DFT results

With DFT (r2SCAN), we obtain for TaV3Mo8 (Cmmm) a L* value of 81, a CIELAB a* of 1, a CIELAB b* (+ yellow, − blue) of 2 and a C* of 2. Calculations on SrAg5In (I-4m2) with DFT (r2SCAN) yield a Sr 4d partial density of states at the Fermi level per eV per Sr atom of 0.70, an Ag 4d partial density of states at the Fermi level per eV per Ag atom of 0.043, an In 5s partial density of states at the Fermi level per eV per In atom of 0.095 and an In 5p partial density of states at the Fermi level per eV per In atom of 0.54. Calculations on Ba2SrWO6 (R-3) with DFT (r2SCAN) yield a mean Bader basin volume V_Bader of Ba of 23.8 Å^3, a mean Bader basin volume V_Bader of Sr of 15.5 Å^3, a mean Bader basin volume V_Bader of W of 8.5 Å^3 and a mean Bader basin volume V_Bader of O of 14.5 Å^3. Calculations on Ca3PaNp2N6 (C2/m) with DFT (r2SCAN) yield a m(Pa) of 0.14 Bohr magnetons. With DFT (r2SCAN), we obtain for Li2UTiS4 (P2/m) a size of the spin moment per uranium atom with spin-orbit interaction included of 1.99 Bohr magnetons and a size of the spin moment per titanium atom with spin-orbit interaction included of 1.16 Bohr magnetons. With DFT (r2SCAN), we obtain for PaSc3Ru3 (R3m) a ρ × λ (worst axis) of 51.6 ×10⁻¹⁶ Ω m². Calculations on Cs4Rb2ZnFeO5 (Cm) with r²SCAN+U yield an effective mass of electrons in the [10−1] direction of 0.54 mₑ and an electron effective mass perpendicular to that direction of 0.42 mₑ. With r²SCAN+rVV10, we obtain for Li3YBr6 (C2) an atomic volume of 26 A^3/atom. With r²SCAN+rVV10, we obtain for C24H24Cl6Cu2N4O8 (P-1) a nearest-neighbour H–C distance of 1.08 Å, a nearest-neighbour C–O distance of 1.26 Å, a nearest-neighbour N–C distance of 1.32 Å, a N–N nearest-neighbor distance of 1.33 Å, a C–C nearest-neighbor distance of 1.38 Å and a nearest-neighbour C–Cl distance of 1.77 Å. With DFT (r2SCAN), we obtain for Ca2ZnAsP (P21/m) an E_form of -1.1 eV per atom. With DFT (r2SCAN), we obtain for NbPt6In (P4/mmm) an ε1 at 633 nm of 14 and an imaginary permittivity ε″ at 633 nm of 37. Calculations on Ca2Ir5Ga4 (Fmmm) with DFT (r2SCAN) yield an ε1 at 633 nm of -6.5 and an imaginary permittivity ε″ at 633 nm of 13. With DFT (r2SCAN), we obtain for La3Ge4Si2 (C2/m) an interband part of Im ε(ω) at a photon energy of 0.5 eV of 46, an interband part of Im ε(ω) at a photon energy of 0.75 eV of 35, an interband part of Im ε(ω) at a photon energy of 1 eV of 37, an interband part of Im ε(ω) at a photon energy of 1.25 eV of 37, an interband part of Im ε(ω) at a photon energy of 1.5 eV of 32 and an interband part of Im ε(ω) at a photon energy of 2 eV of 19. With DFT (r2SCAN), we obtain for Ba3Rh2 (R-3) a ⟨q_Bader⟩(Ba) of 0.97 e and a ⟨q_Bader⟩(Rh) of -1.46 e. Calculations on Ta2Cr2CoNi (Amm2) with DFT (r2SCAN) yield an electric field gradient Vzz at Co of -3.03 ×10²¹ V/m², an EFG asymmetry parameter η at the Co site of 0.46, a magnitude of e²qQ/h at the Co site of 30.8 MHz, a highest NQR transition frequency for Co of 6.45 MHz, an electric field gradient Vzz at Ni of 1.14 ×10²¹ V/m² and an EFG asymmetry parameter η at the Ni site of 0.47. Calculations on Cs2ScTe3 (Cmcm) with r²SCAN+rVV10 yield a mean Bader basin volume V_Bader of Cs of 41.5 Å^3, a mean Bader basin volume V_Bader of Sc of 12.8 Å^3 and a mean Bader basin volume V_Bader of Te of 53.4 Å^3. Calculations on RbCaTiBr6 (C2/c) with r²SCAN+U+rVV10 yield a Curie transition temperature of 0.53 K, a T_MFA of 1.0 K, a Curie–Weiss temperature of 1.0 K and a magnon band width of 1.4 meV. With r²SCAN+rVV10, we obtain for AuGeTe2 (Pmm2) an Au 5d partial density of states at the Fermi level per eV per Au atom of 0.19, a Ge 4s partial density of states at the Fermi level per eV per Ge atom of 0.048, a Ge 4p partial density of states at the Fermi level per eV per Ge atom of 0.15, a Te 5s partial density of states at the Fermi level per eV per Te atom of 0.019 and a Te 5p partial density of states at the Fermi level per eV per Te atom of 0.37. Calculations on Fe3Al2Si (P63/mmc) with DFT (r2SCAN) yield an interband part of Im ε(ω) at a photon energy of 0.5 eV of 49, an interband part of Im ε(ω) at a photon energy of 0.75 eV of 36, an interband part of Im ε(ω) at a photon energy of 1 eV of 35, an interband part of Im ε(ω) at a photon energy of 1.25 eV of 32, an interband part of Im ε(ω) at a photon energy of 1.5 eV of 25 and an interband part of Im ε(ω) at a photon energy of 2 eV of 22. With r²SCAN+rVV10, we obtain for Ba2HfZrSe6 (Fm-3m) an E_form of -1.9 eV per atom. With r²SCAN+U, we obtain for BiFeO3 (R-3c) an in-plane electron effective mass m*ab of 1.1 mₑ and an electron mass parallel to the c-axis of 0.40 mₑ. Calculations on C6H7IO3 (P21) with hybrid DFT (HSE06) yield a calculated minimum vertical gap between the valence and conduction bands of 3.58 eV, a calculated band gap including spin-orbit coupling of 3.51 eV and a calculated smallest direct gap including spin–orbit coupling (SOC) of 3.51 eV. Calculations on Rb2CdPaSe4 (P2/m) with r²SCAN+rVV10 shifted to the HSE06 gap yield an index of refraction at 589 nm almost perpendicular to the ab-plane of 2.25, a n(589 nm) at 5° from the a axis of 2.40 and a refractive index along the b axis at 589 nm of 2.44. With r²SCAN shifted to the HSE06 gap, we obtain for CsRbNpO4 (I4mm) an index of refraction at 589 nm for light polarized perpendicular to the c-axis of 1.97 and a RI at 589 nm (along c) of 1.95. With r²SCAN+rVV10 shifted to the HSE06 gap, we obtain for Sb(SO4)F3 (P212121) a static refractive index n(0) of 1.59, an electronic part of the relative permittivity (εel) of 2.52, a 589 nm refractive index of 1.60, a Δn(λ → ∞) of 0.010, a Δn(589 nm) of 0.010 and an Abbe number (νd) of 62. With DFT (r2SCAN), we obtain for CaAl (Pmmn) a L* value of 80, a CIELAB a* of 2, a CIELAB b* (+ yellow, − blue) of 2 and a C* of 3. With hybrid DFT (HSE06), we obtain for AcCoPH (P4/nmm) a calculated VBM–CBM gap of 0.0 eV. Calculations on Y2Ni3CuAl4 (P-4m2) with DFT (r2SCAN) yield a L* value of 80, a CIELAB a* of 3, a CIELAB b* (+ yellow, − blue) of 8 and a C* of 9. With DFT (r2SCAN), we obtain for Y3PdAl3 (C2/m) a nearest-neighbour Pd–Al distance of 2.52 Å, an Al–Al nearest-neighbor distance of 2.62 Å and a nearest-neighbour Y–Al distance of 3.05 Å. Calculations on MgIn5Sn (P4/mmm) with DFT (r2SCAN) yield an E_form of 0.0 eV per atom. With r²SCAN+U shifted to the HSE06 gap, we obtain for Mg(VO)2(PO4)2 (C2) a refractive index (589 nm, 15° from c) of 1.72, a refractive index along the b axis at 589 nm of 1.73 and a n(589 nm) at 19° from the a axis of 1.84. Calculations on CaAu(SeO3)2 (C2/c) with DFT (r2SCAN) yield a size of the spin moment per gold atom with spin-orbit interaction included of 0.46 Bohr magnetons.